DFT results

Ca2Ni12As7 (P-6, hexagonal); DFT (r2SCAN); resistivity–mean free path product along the worst axis 29.7 ×10⁻¹⁶ Ω m²
SrAuSn (C2/m); DFT (r2SCAN); interband imaginary permittivity ε″ at 3 eV 12; interband imaginary permittivity ε″ at 5 eV 5.1
AlSiSe (R-3m, rhombohedral); r²SCAN+rVV10; average Al Bader charge 2.07 e; average Si Bader charge -0.58 e; average Se Bader charge -1.49 e
Tl2ErYS4 (P2/m); r²SCAN+rVV10 shifted to the HSE06 gap; n(0) 2.57; high-frequency dielectric constant ε∞ 6.61; real part of the complex refractive index at 589 nm 2.74; long-wavelength refractive-index anisotropy 0.089; refractive-index anisotropy at 589 nm 0.110; photon energy at which the direct absorption coefficient reaches 1 μm⁻¹ 3.34 eV
Sr2Pt4AuSb3 (P-4m2); DFT (r2SCAN); atomic volume 22.8 Å³ per atom
Ba2In15Sn2 (R-3m, rhombohedral); DFT (r2SCAN); mean imaginary part of the interband dielectric function from 800 to 2500 nm 94
KPuVO5 (C2/c, monoclinic); r²SCAN shifted to the HSE06 gap; refractive index at 589 nm for light polarized almost perpendicular to the bc plane 1.94; RI at 589 nm (along b) 2.00; n (λ = 589 nm, E at 3° to c) 2.29
C12H16Cl2CuN4O4 (P21/c); r²SCAN+rVV10; distance between the nearest hydrogen and chlorine atoms 2.21 Å
SbCl3F6 (Cmce); r²SCAN+rVV10; average volume of antimony atoms by Bader partitioning 8.2 Å^3; average volume of chlorine atoms by Bader partitioning 22.6 Å^3; average volume of fluorine atoms by Bader partitioning 15.7 Å^3
Hg2CoBr6 (C2/c, monoclinic); r²SCAN+U+rVV10; unsigned on-site spin magnetic moment (Co, w/ SOC) 2.60 μ_B
Ag5ZnGa2 (Immm); DFT (r2SCAN); CIE L* 90; redness (a*) -1; b* (CIELAB color) 2; C* 2
PdAu2F8 (C2/m, monoclinic); r²SCAN+rVV10 shifted to the HSE06 gap; n(0) 3.14; high-frequency dielectric constant ε∞ 9.83; long-wavelength refractive-index anisotropy 2.401; refractive-index anisotropy at 589 nm 1.249; photon energy at which the direct absorption coefficient reaches 1 μm⁻¹ 1.56 eV; theoretical offset of the absorption onset above the band gap 0.13 eV